1. fluorinated β-Ga$_2$O$_3$(010) with 11.6×10¹⁴ F/cm², reaction Ga* + 3 F* + 2 CH3CN(g) → Ga vacancy + GaF3(CH3CN)2(g) at a top Ga atom (originally bonded to 3 F and 2 O), surface unit cell of 1.37 nm²: rev-vdW-DF2//r²SCAN+rVV10 (remark: not checked against measurements; the surface is metastable, as it has a lower form) overall reaction energy per atom removed 2.55 eV
2. crystalline MgF$_2$ in P42/mnm, etch reaction MgF2(s) + H2(g) → MgHF(g) + HF(g): RPBE//r²SCAN+rVV10 (remark: only r2SCAN+rVV10 has a lab check's verdict) overall reaction energy per atom removed 4.58 eV
3. (101) facet of anatase TiO$_2$, fluorinated with 10.3 F per nm², reaction Ti* + 4 F* + 3 Hhfac(g) → Ti vacancy + TiF(hfac)3(g) + 3 HF(g) at a top Ti atom (originally bonded to 4 O and 2 F), surface unit cell of 1.16 nm²: rev-vdW-DF2//r²SCAN+rVV10 (remark: r2SCAN+rVV10 missed its lab check on which materials etch; the last uptake includes an O atom's return to its site) overall reaction energy per atom removed 3.53 eV
4. HfF$_4$(100), reaction Hf* + 4 F* + 2 HNMe2(g) → Hf vacancy + HfF2(NMe2)2(g) + 2 HF(g) at a top Hf atom (originally bonded to 6 F), surface unit cell of 1.52 nm²: rev-vdW-DF2//r²SCAN+rVV10 (remark: r2SCAN+rVV10 missed its lab check on which materials etch) overall reaction energy per atom removed 4.85 eV
5. CoCl$_2$(10-14), reaction Co* + 2 Cl* + HBr(g) → Co vacancy + CoClBr(g) + HCl(g) at a top Co atom (originally bonded to 5 Cl), surface unit cell of 1.49 nm²: rev-vdW-DF2//r²SCAN+rVV10 (remark: r2SCAN+rVV10 missed its lab check on which materials etch) overall reaction energy per atom removed 1.99 eV
6. crystalline Al$_2$O$_3$ in R-3c, etch reaction 1/2 Al2O3(s) + 3 H(Me2amd)(g) → Al(Me2amd)3(g) + 1.5 H2O(g) (Me2amd = N,N'-dimethylacetamidinate): HSE06-D3(BJ)//r²SCAN+rVV10 (remark: only r2SCAN+rVV10 has a lab check's verdict) overall reaction energy per atom removed 1.85 eV
7. (01-12) surface of α-AlF$_3$ at its pentacoordinate site, reaction Al* + 3 F* + 3 Hacac(g) → Al vacancy + Al(acac)3(g) + 3 HF(g) at a top Al atom (originally bonded to 5 F), surface unit cell of 1.92 nm²: HSE06-D3(BJ)//r²SCAN+rVV10 (remark: r2SCAN+rVV10 missed its lab check on which materials etch) overall reaction energy per atom removed 4.06 eV
8. amorphous HfO$_2$ film surface carrying 6.7 fluorine atoms per nm², reaction Hf* + 4 F* + 3 HNMe2(g) → Hf vacancy + HfF(NMe2)3(g) + 3 HF(g) at a top Hf atom (originally bonded to 5 F and 1 O), surface unit cell of 1.19 nm²: HSE06-D3(BJ)//r²SCAN+rVV10 (remark: r2SCAN+rVV10 missed its lab check on which materials etch; one patch of a glass that a learned potential made; the surface is metastable, as it has a lower form) overall reaction energy per atom removed 7.25 eV
9. crystalline CuCl$_2$ in C2/m, etch reaction CuCl2(s) + CH3CN(g) → CuCl2(CH3CN)(g): rev-vdW-DF2//r²SCAN+rVV10 (remark: only r2SCAN+rVV10 has a lab check's verdict) overall reaction energy per atom removed 0.84 eV
10. HfF$_4$(100), reaction Hf* + 4 F* + 3 CH3SH(g) → Hf vacancy + HfF(SCH3)3(g) + 3 HF(g) at a top Hf atom (originally bonded to 6 F), surface unit cell of 1.52 nm²: RPBE//r²SCAN+rVV10 (remark: r2SCAN+rVV10 missed its lab check on which materials etch) overall reaction energy per atom removed 3.77 eV
11. In$_2$O$_3$(111) (bixbyite, Ia-3, fluorinated surface, 3.4 F/nm²), reaction In* + 3 F* + 2 Hhfac(g) → In vacancy + InF(hfac)2(g) + 2 HF(g) at a top In atom (originally bonded to 3 O and 3 F), surface unit cell of 1.78 nm²: HSE06-D3(BJ)//r²SCAN+rVV10 (remark: r2SCAN+rVV10 missed its lab check on which materials etch) overall reaction energy per atom removed 4.88 eV
12. LaF$_3$(0001), reaction La* + 3 F* + CH3SH(g) → La vacancy + LaF2(SCH3)(g) + HF(g) at a top La atom (originally bonded to 9 F), surface unit cell of 1.33 nm²: r²SCAN+rVV10 (remark: this method missed its lab check on which materials etch) overall reaction energy per atom removed 7.25 eV
13. crystalline AgCl in Fm-3m, etch reaction AgCl(s) + 2 PMe3(g) → AgCl(PMe3)2(g): HSE06-D3(BJ)//r²SCAN+rVV10 (remark: only r2SCAN+rVV10 has a lab check's verdict) overall reaction energy per atom removed -0.23 eV
14. crystalline ZnCl$_2$ in Pna21, etch reaction ZnCl2(s) + CH3OH(g) → ZnCl(OCH3)(g) + HCl(g): RPBE//r²SCAN+rVV10 (remark: only r2SCAN+rVV10 has a lab check's verdict) overall reaction energy per atom removed 1.46 eV
15. bulk MnCl2 in R-3m, etch reaction MnCl2(s) + 2 NH3(g) → MnCl2(NH3)2(g): HSE06-D3(BJ)//r²SCAN+rVV10 (remark: only r2SCAN+rVV10 has a lab check's verdict) overall reaction energy per atom removed 0.43 eV
16. LiF(100), reaction Li* + F* + 2 NH3(g) → Li vacancy + LiF(NH3)2(g) at a top Li atom (originally bonded to 5 F), surface unit cell of 1.18 nm²: ωB97M-V//r²SCAN+rVV10 (remark: not checked against measurements) overall reaction energy per atom removed 2.46 eV
17. fluorinated wurtzite ZnO(10-10), with 11.9 F per nm², reaction Zn* + 2 F* + H2O(g) → Zn vacancy + ZnF(OH)(g) + HF(g) at a top Zn atom (originally bonded to 4 F and 1 O), 1.34 nm² cell: r²SCAN+rVV10 (remark: this method missed its lab check on which materials etch; the surface is metastable, as it has a lower form) overall reaction energy per atom removed 3.05 eV
18. crystalline GaF$_3$ in R-3c, etch reaction GaF3(s) + 3 HI(g) → GaI3(g) + 3 HF(g): ωB97M-V//r²SCAN+rVV10 (remark: only r2SCAN+rVV10 has a lab check's verdict) overall reaction energy per atom removed 1.03 eV
19. ScF$_3$(100), fivefold site, reaction Sc* + 3 F* + 2 HCl(g) → Sc vacancy + ScFCl2(g) + 2 HF(g) at a top Sc atom (originally bonded to 5 F), surface unit cell of 1.62 nm²: RPBE//r²SCAN+rVV10 (remark: r2SCAN+rVV10 missed its lab check on which materials etch; the vacancy's form may be peculiar to r2SCAN+rVV10) overall reaction energy per atom removed 4.95 eV
20. bulk ZnF2 in P42/mnm, etch reaction ZnF2(s) + 2 H(Me2amd)(g) → Zn(Me2amd)2(g) + 2 HF(g) (Me2amd = N,N'-dimethylacetamidinate): HSE06-D3(BJ)//r²SCAN+rVV10 (remark: only r2SCAN+rVV10 has a lab check's verdict) overall reaction energy per atom removed 2.44 eV
21. CdF$_2$(111), reaction Cd* + 2 F* + Al(CH3)3(g) → Cd vacancy + CdF(CH3)(g) + AlF(CH3)2(g) at a top Cd atom (originally bonded to 7 F), surface unit cell of 1.50 nm²: ωB97M-V//r²SCAN+rVV10 (remark: r2SCAN+rVV10 missed its lab check on which materials etch) overall reaction energy per atom removed 3.04 eV
22. β-ZrF4(100), reaction Zr* + 4 F* + HNMe2(g) → Zr vacancy + ZrF3(NMe2)(g) + HF(g) at a top Zr atom (originally bonded to 6 F), 1.54 nm² cell: r²SCAN+rVV10 (remark: this method missed its lab check on which materials etch) overall reaction energy per atom removed 4.58 eV
23. InF3(01-12), reaction In* + 3 F* + 3 SiCl4(g) → In vacancy + InCl3(g) + 3 SiFCl3(g) at a top In atom (originally bonded to 6 F), 1.17 nm² cell: HSE06-D3(BJ)//r²SCAN+rVV10 (remark: r2SCAN+rVV10 missed its lab check on which materials etch) overall reaction energy per atom removed 1.46 eV
24. crystalline MgCl$_2$ in R-3m, etch reaction MgCl2(s) + TMEDA(g) → MgCl2(TMEDA)(g) (TMEDA = tetramethylethylenediamine): HSE06-D3(BJ)//r²SCAN+rVV10 (remark: only r2SCAN+rVV10 has a lab check's verdict) overall reaction energy per atom removed 0.41 eV
25. YF3(010), reaction Y* + 3 F* + TMEDA(g) → Y vacancy + YF3(TMEDA)(g) (TMEDA = tetramethylethylenediamine) at a top Y atom (originally bonded to 8 F), 1.66 nm² cell: rev-vdW-DF2//r²SCAN+rVV10 (remark: not checked against measurements) overall reaction energy per atom removed 3.46 eV
26. fluorine-terminated m-ZrO$_2$(-111) with a F surface density of 18.0 nm⁻², reaction Zr* + 4 F* + NH3(g) → Zr vacancy + ZrF4(NH3)(g) at a top Zr atom (originally bonded to already come out onto the surface, 6.4 Å from its site, and has 6 F), with surface reconstruction, 1.33 nm² surface cell: RPBE//r²SCAN+rVV10 (remark: not checked against measurements; the surface has many rebuilt forms, and lower ones may exist; the surface is metastable, as it has a lower form) overall reaction energy per atom removed 0.22 eV
27. crystalline La$_2$O$_3$ in P-3m1, etch reaction 1/2 La2O3(s) + 3 CH3OH(g) → La(OCH3)3(g) + 1.5 H2O(g): r²SCAN+rVV10 overall reaction energy per atom removed 2.35 eV
28. NiCl$_2$(10-14), reaction Ni* + 2 Cl* + PF3(g) → Ni vacancy + NiCl2(PF3)(g) at a top Ni atom (originally bonded to 5 Cl), surface unit cell of 1.44 nm²: r²SCAN+rVV10 (remark: not checked against measurements; another spin state is close in energy) overall reaction energy per atom removed 2.61 eV
29. FeCl2(10-14), reaction Fe* + 2 Cl* + H2(g) → Fe vacancy + FeHCl(g) + HCl(g) at a top Fe atom (originally bonded to 5 Cl), 1.50 nm² cell: HSE06-D3(BJ)//r²SCAN+rVV10 (remark: r2SCAN+rVV10 missed its lab check on which materials etch; includes a rearrangement of the surface; the vacancy's form may be peculiar to r2SCAN+rVV10) overall reaction energy per atom removed 5.15 eV
30. bulk-phase Ru in P63/mmc, etch reaction Ru(s) + 2 HCl(g) + PMe3(g) → RuCl2(PMe3)(g) + H2(g): rev-vdW-DF2//r²SCAN+rVV10 (remark: only r2SCAN+rVV10 has a lab check's verdict; another spin state is close in energy) overall reaction energy per atom removed 1.27 eV
31. bulk LaCl3 in P63/m, etch reaction LaCl3(s) + NH3(g) → LaCl3(NH3)(g): r²SCAN+rVV10 overall reaction energy per atom removed 2.23 eV